First-principles data

AgAlSiS4 in #82 by r2SCAN -> convex hull distance ΔE_hull 7 meV/atom, cohesion energy 4.12 eV/atom, density ρ 3.12 g cm⁻³
CaIrSi3 in #107 by PBEsol with spin–orbit coupling -> phonon energy at 50% accumulation of the 77 K electrical resistivity 14 meV
HoRuSi in #62 by r2SCAN -> ħΩ_p 3.0 eV, ⟨v_F²⟩^(1/2) 0.28 ×10⁶ m/s, ω_log 16 meV, α²F(ω)/ω-weighted RMS phonon energy 22 meV, λ⟨ω²⟩ 260 meV², median phonon energy weighted by α²F(ω)/ω 16 meV
UNiSn in #216 by r2SCAN -> net spin moment 0.00 Bohr magnetons per atom
TaMnCoAl in #216, free holes by r2SCAN with spin–orbit coupling (remark: The undoped crystal's own electrons and holes change the coefficient by 10 μV/K or more up to 10¹⁹ per cm³ at 600 K and up to 10²⁰ at 900 K, and the second set's often at heavier doping and lower temperature too. Those values hang on the gap, and on giving electrons and holes the same relaxation time. HSE06 gives these bands a gap of 1.33 eV) -> Seebeck coefficient S at T = 600 K and doping concentration 1e+18 cm⁻³ 141 μV K⁻¹, Seebeck coefficient S at T = 600 K and doping concentration 1e+19 cm⁻³ 360 μV K⁻¹, Seebeck coefficient S at T = 600 K and doping concentration 1e+20 cm⁻³ 311 μV K⁻¹, Seebeck coefficient S at T = 600 K and doping concentration 1e+21 cm⁻³ 151 μV K⁻¹
ScTaCo2Sb2 in #31 by HSE06 -> optical permittivity ε_opt 15.7, index of refraction (n) 3.96, n_max − n_min 0.010, reflectivity below the band gap 0.356, α_e 21.1 Å³ per formula unit
ScIn3S6 in R3 by r2SCAN -> percentage change in lattice constant a for a volume change of 1% 0.30, per cent change in c-axis length for a unit-cell volume change of 1 per cent 0.40
PZT 40/60 in #25 by r2SCAN -> convex hull distance ΔE_hull 27 meV/atom, cohesion energy 5.88 eV/atom, density ρ 7.76 g cm⁻³, formation energy E_f calculated with spin–orbit coupling (SOC) -2.533 eV/atom